Computed values

Crystal; System; Method; Remark; Result
amorphous HfO2 with 6.7 OH per nm²; "reaction O-H* + Hf(NEtMe)4 → O-Hf(NEtMe)3* + HNEtMe (Hf(NEtMe)4 = tetrakis(ethylmethylamido)hafnium) at a full inhibitor layer of ethanol (bound by EtOH + OH* → C2H5O* + H2O; 5.9 per nm²), less one molecule per cell,, 1.19 nm² cell"; rev-vdW-DF2//r2SCAN+rVV10; "not checked against measurements; crowded by its periodic images; one patch of a glass that a learned potential made"; activation barrier relative to the adsorbed state 2.52 eV
amorphous TiO2 with 4.1 OH per nm², carrying the product of O-H* + Ru(EtCp)(NC4H4) → O-Ru(EtCp)* + pyrrole; H2 adsorbed, 1.46 nm² cell; r2SCAN+rVV10; one patch of a glass that a learned potential made; "minimum interatomic distance between H of the adsorbed molecule and Ru of the substrate surface 1.71 Å; largest relative increase in intramolecular H–H bond length on adsorption 19 %; Q_Bader(adsorbate) -0.05 e"
wz-CoO(0001) with 5.7 bridging OH nm⁻², as a model of the native oxide on cobalt; "reaction HfCl4 → HfCl3* + Cl* at a full inhibitor layer of 3-hexyne (bound by hexyne + H* → C6H11*; 2.8 per nm²), slab cell with a surface area of 1.40 nm²"; optB88-vdW//r2SCAN+rVV10; "not checked against measurements; the top may be a constrained point on the way into the layer; the top of the way in, as none of the reaction's own was located; this method nearly closes the oxide's gap"; "apparent barrier (transition state vs. separated reactants) 0.07 eV; ΔE‡ shift of the TS level by the inhibitor (inhibited − uninhibited, best site on each) 2.62 eV"
a-SiO₂ slab with 4.1 surface OH per nm²; "reaction [C8H17O3P]H* + MoO2Cl2 → [C8H17O3P]MoO2Cl* + HCl at a full inhibitor layer of octylphosphonic acid (bound by OctPO3H2 + OH* → PC8H18O3* + H2O; 4.1 per nm²), surface cell area 1.45 nm², p = 10 Pa"; transition-state theory on r2SCAN+rVV10; "not checked against measurements; a chelated product may be lower; one patch of a glass that a learned potential made; the separated products may be too high; the slab has a lower form; with estimated vibrations"; "E_a for desorption of the gaseous product (Arrhenius, 400 °C) 0.64 eV; log10(ν_des / s⁻¹) of the gaseous product at 400 °C 15.9; log10 of the rate coefficient for desorption of the gaseous product in s⁻¹ at 400 °C 11.1"
bare Ru(0001) surface; "reaction Ru(chd)(CO)3 → Ru(chd)(CO)2* + CO* (Ru(chd)(CO)3 = tricarbonyl(1,3-cyclohexadiene)ruthenium) at a full inhibitor layer of (dimethylamino)trimethylsilane (bound by SiMe3(NMe2) → SiC5H14N* + ½ H2; 1.9 per nm²), surface cell area 1.57 nm², p = 10 Pa"; transition-state theory on optB88-vdW//r2SCAN+rVV10; "not checked against measurements; from a constrained structure, not a true saddle; may include the layer's own decomposition; the inhibitors move aside, over an unknown barrier; the rate leaves out the wait in a deeper state, so may be far too fast; the top may be a constrained point on the way into the layer; with estimated vibrations"; base-10 logarithm of the per-site net rate in s⁻¹ at 150 °C, assuming no competing reactions 4.2
bare Si-Co-Si-terminated CoSi₂(111) surface; "reaction [C6H5N]H* + HfCl4 → [C6H5N]HfCl3* + HCl at a full inhibitor layer of aniline (bound by aniline → C6H6N* + H*; 3.6 per nm²), slab cell with a surface area of 1.10 nm²"; rev-vdW-DF2//r2SCAN+rVV10; "not checked against measurements; from a constrained structure, not a true saddle; the true top may be higher"; "apparent barrier (transition state vs. separated reactants) 1.10 eV; activation barrier relative to the adsorbed state 1.61 eV"
bare TiN(100) surface; "reaction [C4H4N]* + Mo(CO)6 → [C4H4N]Mo(CO)5* + CO at a full inhibitor layer of pyrrole (bound by pyrrole → C4H4N* + ½ H2; 3.9 per nm²), surface cell area 1.78 nm², p = 10 Pa"; transition-state theory on rev-vdW-DF2//r2SCAN+rVV10; "not checked against measurements; an unconfirmed saddle; other bonds change too; with estimated vibrations"; "base-10 logarithm of the per-site net rate in s⁻¹ at 150 °C, assuming no competing reactions -12.7; base-10 logarithm of the per-site net rate in s⁻¹ at 250 °C, assuming no competing reactions -10.6; base-10 logarithm of the per-site net rate in s⁻¹ at 350 °C, assuming no competing reactions -9.2"
bare W(110); "reaction Ru(tmm)(CO)3 → C7H5O3Ru* + H* (by C-H scission; Ru(tmm)(CO)3 = tricarbonyl(trimethylenemethane)ruthenium) at a full inhibitor layer of acetylacetone (enol) (bound by Hacac → C5H7O2* + ½ H2; 2.7 per nm²), 1.48 nm² cell, gas at 10 Pa"; transition-state theory on r2SCAN+rVV10; "not checked against measurements; an unconfirmed saddle; the top may be a constrained point on the way into the layer; with estimated vibrations"; "activation energy for reaction out of the adsorbed state from the Arrhenius equation at 250 °C 2.21 eV; log10(A / s⁻¹) for the reaction from the adsorbed state at 250 °C 10.3; common logarithm of the forward reaction rate coefficient (per second, from the adsorbed state) at 250 °C -11.0; log10 of the reverse rate constant in s⁻¹ at 250 °C 5.6; log10 of the fraction of impinging molecules that react at 250 °C -24.9"
a-Al₂O₃ slab with 7.2 surface OH per nm²; "reaction O-H* + MoO2Cl2 → O-MoO2Cl* + HCl at a full inhibitor layer of trimethoxy(phenyl)silane (bound by SiPh(OMe)3 + H* → SiC8H11O2* + CH4O; 1.8 per nm²), surface cell area 1.11 nm², p = 10 Pa"; transition-state theory on optB88-vdW//r2SCAN+rVV10; "not checked against measurements; one patch of a glass that a learned potential made; the slab has a lower form; with estimated vibrations"; "activation energy for reaction out of the adsorbed state from the Arrhenius equation at 400 °C 0.91 eV; common logarithm of the forward reaction rate coefficient (per second, from the adsorbed state) at 400 °C 6.4; log10 of the reverse rate constant in s⁻¹ at 400 °C 12.5; log10 of the fraction of impinging molecules that react at 400 °C -6.3"
bare Pt(111) surface; "reaction C4H9S* → C4H8 + SH* at a full inhibitor layer of butanethiol (bound by BuSH → C4H9S* + ½ H2; 5.4 per nm²), slab cell with a surface area of 1.67 nm²"; transition-state theory on optB88-vdW//r2SCAN+rVV10; "r2SCAN+rVV10 missed its lab check on layers' densities and losses; a higher saddle may lie on the way; the loss may only thin the layer; the reference surface relaxed to a lower form; with estimated vibrations"; "base-10 logarithm of the per-site net rate in s⁻¹ at 150 °C, assuming no competing reactions -5.8; base-10 logarithm of the per-site net rate in s⁻¹ at 250 °C, assuming no competing reactions -2.3; base-10 logarithm of the per-site net rate in s⁻¹ at 350 °C, assuming no competing reactions 0.2; base-10 logarithm of the per-site net rate in s⁻¹ at 450 °C, assuming no competing reactions 2.0"
Mo native oxide, modeled as a-MoO₃ with 4.1 OH/nm²; "reaction [C5H5N]* + Ru(tmm)(CO)3 → [C5H5N]Ru(tmm)(CO)2* + CO (Ru(tmm)(CO)3 = tricarbonyl(trimethylenemethane)ruthenium) at a full inhibitor layer of pyridine (bound by pyridine → C5H4N* + H*; 2.0 per nm²), less one molecule per cell,, slab cell with a surface area of 1.46 nm²"; r2SCAN+rVV10; "not checked against measurements; one patch of a glass that a learned potential made"; ΔE_rxn (separated reactants → adsorbed products) 1.26 eV
a-Si₃N₄ surface bearing 4.3 NH₂ groups and 4.3 NH groups per nm²; "bis(ethylcyclopentadienyl)ruthenium adsorbed on a full inhibitor layer of 1,2-ethanedithiol (bound by ethanedithiol + NH2* → C2H5S2* + NH3; 3.4 per nm²), less one molecule per cell,, slab cell with a surface area of 1.16 nm²"; rev-vdW-DF2//r2SCAN+rVV10; "not checked against measurements; one patch of a glass that a learned potential made; the reference layer relaxed to a lower form; the slab has a lower form"; molecular adsorption energy (negative if bound) -0.79 eV
bare Mo(110) surface; "reaction MoO2Cl2 → MoO2Cl* + Cl* at a full inhibitor layer of butyltrihydroxysilane (bound by Si(nBu)(OH)3 → SiC4H11O3* + ½ H2; 5.2 per nm²), surface cell area 1.54 nm², p = 10 Pa"; transition-state theory on rev-vdW-DF2//r2SCAN+rVV10; "not checked against measurements; from a constrained structure, not a true saddle; includes a rearrangement of the surface; the adsorbed precursor is ionized, so this holds only at about one per cell; the inhibitors move aside, over an unknown barrier; the product can fall back, so it assumes a further step that takes 1 s; the reference layer relaxed to a lower form; the top may be a constrained point on the way into the layer; with estimated vibrations"; "base-10 logarithm of the per-site net rate in s⁻¹ at 250 °C, assuming no competing reactions -24.0; base-10 logarithm of the per-site net rate in s⁻¹ at 400 °C, assuming no competing reactions -21.9; base-10 logarithm of the per-site net rate in s⁻¹ at 550 °C, assuming no competing reactions -20.4"
NH₂/H-terminated Si(100)-(2×1) (one of each per dimer, all NH₂ on the same side of the dimer row); "HfCl4 adsorbed on a full inhibitor layer of butanethiol (bound by BuSH + NH2* → C4H9S* + NH3; 3.4 per nm²), less one molecule per cell,, surface cell area 1.18 nm², p = 10 Pa"; transition-state theory on r2SCAN+rVV10; "not checked against measurements; with estimated vibrations"; log10 of the equilibrium fractional coverage by the intact molecule at 250 °C, ignoring reactions -0.7
hydroxylated m-ZrO₂(1̄11) with 4.5 bridging OH/nm²; "reaction O-H* + MoO2Cl2 → O-MoO2Cl* + HCl at a full inhibitor layer of (dimethylamino)trimethylsilane (bound by SiMe3(NMe2) + H* → SiC3H9* + C2H7N; 3.0 per nm²), surface cell area 1.33 nm², p = 10 Pa"; transition-state theory on ωB97M-V//r2SCAN+rVV10; "not checked against measurements; from a constrained structure, not a true saddle; the top may be a constrained point on the way into the layer; with estimated vibrations"; common logarithm of the forward reaction rate coefficient (per second, from the adsorbed state) at 400 °C 2.5
clean Ru(0001) vs. amorphous HfO₂ with 6.7 OH/nm²; initial uptake of tricarbonyl(2,3-dimethylbutadiene)ruthenium with no inhibitor, precursor gas at 10 Pa; transition-state theory on rev-vdW-DF2//r2SCAN+rVV10 (no better than guessing on published processes); "this method missed its lab check on sticking probabilities; first steps on ideal surfaces, not a film's selectivity; one patch of a glass that a learned potential made; this approach missed its lab check on selectivity; uptake on HfO2 may be too low; uptake on Ru(0001) may be too high"; "base-10 logarithm of the uptake rate on Ru(0001) relative to HfO₂ at 150 °C 17.1; base-10 logarithm of the uptake rate on Ru(0001) relative to HfO₂ at 250 °C 14.9; base-10 logarithm of the uptake rate on Ru(0001) relative to HfO₂ at 350 °C 13.3"